Calculated properties

SrAuGa2Al (Imm2) / r²SCAN / EFG tensor eigenvalue Vzz for Au -9.50 ×10²¹ V/m² / quadrupole asymmetry parameter for gold 0.08
YPdAuSi2 (I-4m2), Au-197 Moessbauer spectrometry / r²SCAN / quadrupolar splitting for Au -0.37 mm/s / EFG tensor eigenvalue Vzz for Au -3.47 ×10²¹ V/m² / quadrupole asymmetry parameter for gold 0.00
AgGeSiP3 (Cm) / r²SCAN / root-mean-square displacement of silver atoms along a at 298 K 0.106 Å / u_rms(Ag) along b at 298 K 0.138 Å / root mean square atomic displacement (Ag, ∥ c, 298 K) 0.107 Å / root-mean-square displacement of germanium atoms along a at 298 K 0.083 Å / u_rms(Ge) along b at 298 K 0.086 Å / root mean square atomic displacement (Ge, ∥ c, 298 K) 0.086 Å
AlVO4 (C2/m), Mo on V's site, in the growth that favours it most / r²SCAN with HSE06 band edges (remark: further charges may be stable) / defect formation energy at the valence band maximum (q = +1) -2.73 eV / defect formation energy at the valence band maximum (q = 0) 0.41 eV / defect formation energy at the valence band maximum (q = -1) 4.97 eV
PtOF2 (Pca21), F on O's site, in equilibrium with the phases into which the crystal would decompose / r²SCAN+rVV10 with HSE06 band edges / defect formation energy at the valence band maximum (q = +1) -0.16 eV
Zr4CuAu (P4/mmm) / r²SCAN / EFG tensor eigenvalue Vzz for Au -18.4 ×10²¹ V/m² / quadrupole asymmetry parameter for gold 0.00
Ni3Pd5 (Cmmm) / r²SCAN / energy above the convex hull 40 meV per atom / density of states at the Fermi level 0.76 per eV per atom / band-structure Sommerfeld coefficient γ_band 14.32 mJ/(mol K²)
Sc6NiRu (I4/mmm) / r²SCAN / Curie temperature (Tc) 284 K / magnetic transition temperature from mean-field theory (MFT) 505 K / ΘCW 492 K